With MACE-MPA-0 (machine-learned potential), we obtain for monoclinic Al3YP2N2 in No. 8 a bulk elastic modulus of 91 GPa.